compound	symmetry	system	functional	remark	surface energy [J/m²]
TaNbO5	Pnma, orthorhombic	(201) surface	DFT-r2SCAN	perhaps lowered by a distortion	0.58
CuZnTeI	R3m, rhombohedral	(01-18) surface	r2SCAN+rVV10	-	0.37
SrCaHf2O6	Pmc2_1, orthorhombic	(010) surface	r2SCAN+rVV10	-	1.56
KSbO3-type Bi3Ru3O11	-	(110) surface	DFT-r2SCAN	-	1.05
Co3NiGe4	Pm, monoclinic	(011) surface	DFT-r2SCAN	-	1.58
Ni3ZnGa2	P6/mmm, hexagonal	(30-31) surface, NM calculation	DFT-r2SCAN	-	1.67
chalcopyrite CuBS2	-	(102) surface	r2SCAN+rVV10	-	0.67
CuZnBeGaS4	P222_1, orthorhombic	(101) surface	r2SCAN+rVV10	-	0.73
Ho2ScHfRe6Ir2	P3m1, trigonal	(10-12) surface	DFT-r2SCAN	-	2.58
CaCu3Ga	I4mm, tetragonal	(105) surface	DFT-PBEsol	-	1.06
Cd2Zn	P-3m1, trigonal	(01-11) surface	r2SCAN+rVV10	-	0.55
TiPd3	P6_3/mmc, hexagonal	(0001) surface	DFT-r2SCAN	-	1.62
Bi4O4Se3	Amm2, orthorhombic	(113) surface	r2SCAN+rVV10	-	0.58
Ta2IrPtGaGe	R3m	(11-23) surface	DFT-r2SCAN	may be polar	2.45
PdPtIn2	Cmcm, orthorhombic	(101) surface	DFT-r2SCAN	-	0.90
Mn3Fe9Si4	Amm2	(011) surface	DFT-r2SCAN	-	1.92